Computed values

Pt2Ag5 (C2/m) / MACE-MPA-0 (machine-learned potential) / lowest ω_opt(Γ) (< 0 if imaginary): 72.82 cm⁻¹
ScCuIn (P-62m), (10-10) facet, 12.7 Å film / HISS / DOS near E_F (about ±0.2 eV): 0.385 states/eV per atom
Zr5Ti4Ir4 (I4/m) / PET-OMat-S (machine-learned potential) / elastic tensor component C44: 48.68 GPa / Poisson's ratio (Voigt–Reuss–Hill average): 0.391 / longitudinal wave speed c_L in a polycrystal: 4.444 km/s / aggregate shear-wave velocity V_S: 1.882 km/s / Debye temperature (elastic): 237.9 K
ZrTa2NbN4 (P4mm), Hf(Zr), 1 in 4 / HSE06 hybrid DFT / substitutional energy: 0.10 eV
BaHfAs2O8 (P-3) / DFT (PBEsol) / formation energy from the elements: -2.28 eV per atom
KLi2As (R-3m) / HSE06 hybrid DFT / V/N: 23.7 Å³ per atom
CsPbIBr2 (Pmn21) / PET-MAD-S 1.6 (machine-learned potential) / formation energy from the elements: -1.53 eV per atom
Sr2Pd4ZnP3 (P-4m2), Cu(Pd) (site 1 of 3), 1 in 16 / MACE-MPA-0 (machine-learned potential) / substitutional energy: 0.53 eV
MgPt2Zn2Ga2 (R-3m) / r2SCAN meta-GGA / length of lattice vector a: 4.330 Å / c: 20.54 Å / theoretical density: 10.23 g/cm3 / average nearest-neighbor distance ⟨d_NN⟩: 2.556 Å / shortest interatomic distance: 2.506 Å
Li2PtAl (F-43m), (110) facet, 12.7 Å film / r2SCAN+SOC / work function Φ: 3.90 eV
D022 TaAl3 (I4/mmm), Ti(Al) (site 1 of 2), 6.67% Ti / r2SCAN meta-GGA / length of lattice vector a: 3.871 Å / c: 8.437 Å / mean dopant-site bond length (CN = 12): 2.834 Å / atomic volume change ΔΩ/Ω_0: 1.054 %
Nb6Ru7 (R-3m), (10-11) facet, 13.1 Å film / HISS / work function Φ: 4.06 eV
ScPd2Zn3 (P6/mmm) / PET-MAD-S 1.6 (machine-learned potential) / isotropic shear modulus μ (Hill approximation): 45.89 GPa / modulus of elasticity (Hill average): 120.5 GPa / elastic tensor component C11: 156.0 GPa / elastic tensor component C12: 73.79 GPa / elastic tensor component C13: 76.38 GPa / elastic tensor component C33: 211.9 GPa
BaNiGe (Cmce), (001) facet, 15.4 Å film / r2SCAN meta-GGA / computed E_g: 0.00 eV
TaIr (Pmma), Sb substituting for Ta (site 1 of 2), 1 in 12 / DFT (PBEsol) / substitutional energy: 1.67 eV
TaAg4 (I4/m) / HSE06 hybrid DFT / V/N: 17.3 Å³ per atom